Simulation summary

## La2VPt3Si4 [P-4m2]
r2SCAN results
Bader partial charge averaged over La sites: 1.60 e
Bader partial charge averaged over V sites: 0.87 e
Bader partial charge averaged over Pt sites: -1.81 e
Bader partial charge averaged over Si sites: 0.34 e

## V2Rh9Zn [P4/mmm]
r2SCAN results
Bader partial charge averaged over V sites: 1.31 e
Bader partial charge averaged over Rh sites: -0.34 e
Bader partial charge averaged over Zn sites: 0.49 e

## V3PdPt4 [Pmmm]
r2SCAN results
Bader partial charge averaged over V sites: 1.21 e
Bader partial charge averaged over Pd sites: -0.21 e
Bader partial charge averaged over Pt sites: -0.86 e

## Fr2LiAmBr6 [Fm-3m]
r2SCAN+rVV10 results
Bader partial charge averaged over Fr sites: 0.87 e
Bader partial charge averaged over Li sites: 0.91 e
Bader partial charge averaged over Am sites: 1.87 e
Bader partial charge averaged over Br sites: -0.75 e

## TlAgThBr6 [P-31c]
r2SCAN+rVV10 results
Bader partial charge averaged over Tl sites: 0.72 e
Bader partial charge averaged over Ag sites: 0.54 e
Bader partial charge averaged over Th sites: 2.46 e
Bader partial charge averaged over Br sites: -0.62 e

## GaAlGe [F-43m]
r2SCAN results
Bader partial charge averaged over Ga sites: -0.31 e
Bader partial charge averaged over Al sites: 1.31 e
Bader partial charge averaged over Ge sites: -1.00 e

## Ge2S5 [P-1]
r2SCAN+rVV10 results
Bader partial charge averaged over Ge sites: 1.37 e
Bader partial charge averaged over S sites: -0.55 e

## KGdGeSe4 [P21]
r2SCAN+rVV10 results
Bader partial charge averaged over K sites: 0.84 e
Bader partial charge averaged over Gd sites: 1.88 e
Bader partial charge averaged over Ge sites: 1.01 e
Bader partial charge averaged over Se sites: -0.93 e

## Ca8IrIn2 [C2/m]
r2SCAN results
Bader partial charge averaged over Ca sites: 1.20 e
Bader partial charge averaged over Ir sites: -3.70 e
Bader partial charge averaged over In sites: -2.93 e

## RbBiBe2Cl8 [R-3]
r2SCAN+rVV10 results
Bader partial charge averaged over Rb sites: 0.89 e
Bader partial charge averaged over Bi sites: 1.80 e
Bader partial charge averaged over Be sites: 1.72 e
Bader partial charge averaged over Cl sites: -0.77 e

## CaRhSi4 [C2/m]
r2SCAN results
Bader partial charge averaged over Ca sites: 1.40 e
Bader partial charge averaged over Rh sites: -1.35 e
Bader partial charge averaged over Si sites: -0.01 e

## LiTlMnBr4 [I-4]
r2SCAN+U+rVV10 results
Bader partial charge averaged over Li sites: 0.89 e
Bader partial charge averaged over Tl sites: 0.70 e
Bader partial charge averaged over Mn sites: 1.32 e
Bader partial charge averaged over Br sites: -0.73 e